pair of neutral Li and S atoms in vacuum, lowest electronic state found, relative to the separated-atom limit / scalar-relativistic MP2 (remark: not checked against measurements) / interaction energy (0.05 Å apart): 9862.7 eV / interaction energy (0.07 Å apart): 6307.6 eV / interaction energy (0.1 Å apart): 3763.4 eV / interaction energy (0.125 Å apart): 2650.7 eV / interaction energy (0.15 Å apart): 1961.5 eV / interaction energy (0.25 Å apart): 806.0 eV
pair of neutral Cl and Tc atoms in vacuum, lowest electronic state found, relative to the separated-atom limit / scalar-relativistic LDA (remark: not checked against measurements) / interaction energy (2 Å apart): -4.384 eV
an isolated pair of neutral Be and Co atoms, lowest electronic state found, relative to the separate atoms / scalar-relativistic Hartree-Fock (remark: not checked against measurements) / interaction energy (1.4 Å apart): 5.888 eV / interaction energy (1.5 Å apart): 4.562 eV / interaction energy (1.6 Å apart): 3.643 eV
an isolated pair of neutral Mg and Zn atoms, lowest electronic state found, relative to the separate atoms / scalar-relativistic PBE0 (remark: not checked against measurements) / interaction energy (0.2 Å apart): 6882.7 eV / interaction energy (0.25 Å apart): 4385.5 eV / interaction energy (0.3 Å apart): 2867.7 eV / interaction energy (0.35 Å apart): 1940.0 eV / interaction energy (0.4 Å apart): 1355.6 eV / interaction energy (0.45 Å apart): 972.8 eV